Calculated properties

* Y2MgGe2 in P4/mbm: PBE formation enthalpy -0.8 eV atom⁻¹
* Mg3Cr2Tc3O12 in R3: r2SCAN+U formation enthalpy -2.3 eV atom⁻¹
* C6H16P2O4 in P-1: r2SCAN+rVV10 calculated density 1.48 g/cm^3, energy above the convex hull of competing phases 252 meV per atom, cohesive energy E_c 4.02 eV atom⁻¹
* CaYAlO4 (calcium yttrium aluminate) in I4mm: G0W0 with the Bethe-Salpeter equation (from r2SCAN) lowest zero-momentum exciton energy E_X (G0W0/BSE) 6.21 eV, theoretical E_b of the optical-gap exciton 0.49 eV